Relaxed structures from a DFT study of the gas-phase protolysis Al(NH2)2F + NH3 → Al(NH2)3 + HF

They can include metastable forms and fragments. Learned potentials proposed many of the starting structures.

The reactants' complex (1 Al, 1 F, 7 H and 3 N atoms, singlet), relaxed in ωB97X-D3(BJ):
12
pbc="F F F"
Al 0.195 -0.519 -0.144
F -0.077 -1.515 -1.479
N 1.799 0.303 -0.104
H 2.27 0.544 0.756
H 2.495 0.132 -0.816
N -0.555 -0.952 1.439
H -1.319 -1.61 1.509
H 0.01 -1.04 2.272
N -1.053 0.968 -0.782
H -0.484 1.774 -1.025
H -1.687 1.227 -0.031
H -1.594 0.688 -1.595
